Computed values

crystal & space group & method & result \\
\hline
orthorhombic YPd$_{6}$Cu$_{6}$ & Immm, No. 71 & DFT-r2SCAN & distance between nearest copper atoms 2.47 Å; shortest Pd–Cu distance 2.57 Å; shortest Y–Pd distance 2.93 Å \\
trigonal CsNaAg$_{2}$Po$_{2}$ & P$\bar{3}$m1, No. 164 & r2SCAN+rVV10 & shortest Ag–Po distance 2.92 Å; shortest Na–Ag distance 3.13 Å; shortest Cs–Po distance 3.88 Å \\
rhombohedral SrPd$_{12}$P$_{6}$ & R$\bar{3}$m, No. 166 & DFT-r2SCAN & shortest Pd–P distance 2.38 Å; shortest Sr–P distance 3.62 Å \\
tetragonal Co$_{11}$Ni$_{4}$ & P4$_{2}$/mnm, No. 136 & DFT-r2SCAN & distance between nearest cobalt atoms 2.24 Å; shortest Co–Ni distance 2.31 Å \\
hexagonal Mg$_{4}$Al$_{3}$ & P6/mmm, No. 191 & DFT-r2SCAN & distance between nearest aluminum atoms 2.68 Å; distance between nearest magnesium atoms 2.77 Å \\
orthorhombic BaSn$_{5}$Te$_{7}$ & Cmcm, No. 63 & r2SCAN+rVV10 & shortest Sn–Te distance 2.94 Å; shortest Ba–Te distance 3.41 Å \\
VW3B4 & Pmm2 & DFT-r2SCAN & distance between nearest boron atoms 1.83 Å; shortest V–B distance 2.26 Å; shortest W–B distance 2.30 Å \\
Ti4MoFe3 & P4/mmm & DFT-r2SCAN & shortest Ti–Fe distance 2.56 Å; shortest Ti–Mo distance 2.70 Å \\
orthorhombic SrZnF$_{4}$ & Cmc2$_{1}$, No. 36 & DFT-r2SCAN & shortest Zn–F distance 1.97 Å; shortest Sr–F distance 2.45 Å \\
monoclinic AcTiO$_{3}$Cl & C2/m, No. 12 & DFT-r2SCAN & shortest Ti–O distance 1.87 Å; shortest Ac–O distance 2.35 Å; shortest Ac–Cl distance 3.12 Å \\
La2YZnO & P4/mmm & DFT-r2SCAN & shortest Y–O distance 2.34 Å; shortest La–O distance 2.53 Å; shortest La–Zn distance 3.44 Å \\
orthorhombic Cs$_{2}$WO$_{4}$ & Pnma, No. 62 & DFT-r2SCAN & shortest W–O distance 1.78 Å; shortest Cs–O distance 2.95 Å \\
orthorhombic ZrV$_{2}$Mo & Immm, No. 71 & DFT-r2SCAN & shortest V–Mo distance 2.59 Å; shortest Zr–Mo distance 2.84 Å \\
triclinic Cr(NH$_{3}$)$_{2}$HP$_{2}$O$_{7}$·3H$_{2}$O & P$\bar{1}$, No. 2 & r2SCAN+U+rVV10 & shortest H–O distance 0.98 Å; shortest N–H distance 1.02 Å; shortest P–O distance 1.50 Å; shortest Cr–O distance 1.95 Å \\
orthorhombic Co$_{5}$Zn$_{3}$ & Cmmm, No. 65 & DFT-r2SCAN & shortest Co–Zn distance 2.50 Å; distance between nearest cobalt atoms 2.51 Å; distance between nearest zinc atoms 2.52 Å \\
orthorhombic MoGa$_{2}$ & Cmcm, No. 63 & DFT-r2SCAN & distance between nearest gallium atoms 2.56 Å; shortest Mo–Ga distance 2.61 Å \\